Calculated properties

crystal	symmetry	system	theory	result
In4PAsSb2	P-4m2, No. 115	-	SevenNet-l3i5 (machine-learned potential)	lowest optical phonon at the zone centre (negative if imaginary) 38.38 cm⁻¹
scheelite-type LuVO4	-	+4.5% shear strain between [100] and [001]	PBEsol	lowest optical phonon at the zone centre (negative if imaginary) 107.2 cm⁻¹; mean electronic relative permittivity 5.349; long-wavelength refractive index (mean over directions) 2.313